Q: What does r2SCAN+rVV10 give for ZnEt2 adsorbed on GaN(0001), with three Cl for every four top Ga atoms (coverage 0.95 per nm², intact) (remark: the slab has an unscreened polarization field)?
A: The E_def(surface) is 0.01 eV, the E_def(adsorbate) is 0.01 eV, the interaction term of the adsorption energy, with adsorbate and surface in their deformed geometries is -0.48 eV and the ΔE_c,nl on adsorption (nonlocal dispersion term) is -0.33 eV.

Q: What does HSE06 ΔSCF on r2SCAN+rVV10 geometries give for a Cl atom (in Cl3Hf; bonded to Hf, and to Ga of the surface) of reacted HfCl4 (split into Cl3Hf (on F and Ga) and Cl (on Ga)) on fluorinated β-Ga2O3(010), with 2.9 terminal F and 8.7 bridging F per nm² (coverage 0.73 per nm²) (remark: not checked against measurements; the surface is metastable, as it has a lower form; other products may be lower)?
A: The Cl 2p3/2 binding energy minus that of Cl bonded to Hf in gaseous HfCl4 is -0.29 eV.

Task: estimate the rev-vdW-DF2 result for the reaction SiH3SiH2* → SiH3* + SiH2* on Si/Ti-terminated Ti5Si3(0001) (remark: the program warned about an electronic state; an earlier saddle may be higher).
Answer: Si–Si distance at the transition state (breaking bond) 4.28 angstrom, ν_imag of the transition state (magnitude, slab frozen) 66 cm^-1, transition-state net Bader charge of the adsorbate -0.95 e and ΔE_ZPE‡ for the forward reaction -0.06 eV

Task: estimate the optB86b-vdW on r2SCAN geometries result for solute Zr atoms in tungsten mononitride (Pm-3m) (rich limits set by the pure elements or spontaneous vacancies, ignoring other compounds) (remark: not checked against measurements; this route is in doubt).
Answer: equilibrium interstitial diffusion activation energy Q in the W-rich limit, measured from its lowest-energy site 6.32 eV and equilibrium interstitial diffusion activation energy Q in the N-rich limit, measured from its lowest-energy site 6.72 eV